Calculated properties

| Compound | Symmetry | System | Functional | Remark | E_vac − EF [eV] |
|---|---|---|---|---|---|
| Ti3TaNb | - | (110)-cut slab, ca. 10 Å thick, in the ordered crystal's own setting | HSE06 | - | 3.5 |
| TaWGe(10-10) surface | P-62m | 6.1 Å slab | v2-sregTM | - | 4.7 |
| Y2PdAuAl4(010) surface | Amm2 | 4.3 Å slab | r2SCAN | - | 4.0 |
| Ta7Rh6 | R-3m | (10-11) surface, 8.8 Å film | MVS | - | 4.2 |
| D019 Co3Pt(0001) surface | - | 6.1 Å slab | TASK | - | 4.5 |
| Pd2CuAl3(11-20) surface | P-3m1 | 4.3 Å slab | r2SCAN | - | 4.8 |
| RuNiCu2(11-20) surface | R3m | 6.4 Å slab | r2SCAN | doubtful: the cells may be in different spin or electronic states, so their differences needn't come from the stated change | 4.4 |
| NbFeIrAl(110) surface | F-43m | 6.4 Å slab | optPBE-vdW | doubtful | 4.7 |
| Ti5AlPb2 | I4/mcm | (101) surface, 11.6 Å film | LDA | - | 4.0 |
| HfAg3 | P4/nmm | (100) surface, 8.0 Å film | SG4 | - | 3.7 |
| IrPd3(100) surface | I4/mmm | 3.9 Å slab | PBEsol | - | 5.3 |
| NiSi2 | - | (311)-cut slab, thickness: approx. 15 Å | LDA | - | 5.0 |
| CaRh2GeP(100) surface | I4mm | 10.1 Å slab | r²SCAN+D3(BJ) | - | 4.0 |
| Ba2La4As3N2 | I4/mmm | (101) surface, 9.5 Å film | HSE06 | - | 2.2 |
| Hf2Zr2C3(001) surface | P-1 | 11.2 Å slab | r2SCAN | - | 3.1 |
| NbW4Mo2(010) surface | Fmm2 | 8.9 Å slab | PBEsol | - | 4.8 |
| La2ScZn(110) surface | P4mm | 5.0 Å slab | LDA | - | 3.3 |
| VCr2(010) surface | Cmcm | 12.2 Å slab | PBEsol | - | 4.9 |
| Ti6C2N(100) surface | P42/mnm | 7.4 Å slab | HSE06 | - | 2.9 |
| Ba4Rh2AuZn(11-20) surface | P-6m2 | 9.0 Å slab | PBEsol | - | 2.7 |
| LaNiGe2(001) surface | Pnma | 10.5 Å slab | HSE06 | - | 3.8 |
| Ca3La4 | - | (101) film, about 11 Å thick ({771} on the underlying cubic axes), with Ba for the outermost Ca | HSE06 | - | 2.6 |
| HfPdNiAl(11-20) surface | P-3m1 | 10.4 Å slab | PBEsol | - | 4.5 |
| Nb2Ti3C5(100) surface | C2/m | 17.8 Å slab | r2SCAN | - | 3.9 |